Within hybrid DFT (HSE06), the (010) surface of La3Pt2Ge4 [C2/m] (8.7 Å film) is found to have a calculated band gap of 0.00 eV. Within DFT (PBEsol), ruthenium oxide [P4_2/mnm] is found to have a D(E) averaged from about 0.4 eV below to about 0.4 eV above E_F of 0.681 states/eV per atom. Neutral fluorine at an interstitial site in SnGe2Si9 [Cm] (36 atoms/cell) was studied in DFT (PBEsol), where its calculated gap between the highest occupied and lowest unoccupied levels equals 0.000 eV. Within DFT (r2SCAN), the (110) surface of Tl4ZrTe4 [C2/m] (4.0 Å film) is found to have a calculated band gap of 0.71 eV. A neutral Sb-on-Si antisite in Ni9SiSb2 [P4/mmm] (48-atom cell) was studied in r2SCAN+rVV10, where its D(E) averaged from about 0.4 eV below to about 0.4 eV above E_F equals 0.672 states/eV per atom. Cd2Hg3S2Se3 [Cm] was studied in hybrid DFT (HSE06) (remark: doubtful: it includes the strain energy of another functional's geometry), where its mixing energy relative to Cd5S2Se3 and Hg5S2Se3 in the Cm structure equals 2.360 meV/atom. A neutral S-on-Se antisite (6-fold site) in Cu2HfSSe2 [P-1] (24-atom cell, from the pure elements) was studied in DFT (PBEsol), where its formation enthalpy equals -0.24 eV. Within TM, a neutral lanthanum-on-zirconium antisite defect (site 2 of 2) in La4Zr3O12 [R-3] (38 atoms/cell) is found to have a total spin magnetic moment of the cell of 1 μB and a largest local magnetic moment (spin contribution) of 0.233 μB. An atomically thin sheet of TaWReS6 [Cm] (2 ML) was studied in HSE12s+SOC, where its calculated smallest direct gap equals 1.407 eV. A neutral N interstitial in Mg7Au [Fm-3m] (64-atom cell) was studied in DFT (PBEsol) (remark: doubtful: the cell's symmetry or starting geometry may have kept it from a lower structure), where its D(E) averaged from about 0.4 eV below to about 0.4 eV above E_F equals 0.418 states/eV per atom. Ag2AuIn [Imm2] was studied in DFT (r2SCAN), where its mixing energy relative to Ag3In and Au3In in the I4/mmm structure equals -46.43 meV/atom. Within DFT (r2SCAN), U2Ru2Sn [P4/mbm] is found to have a volume of 19.6 Å3/atom.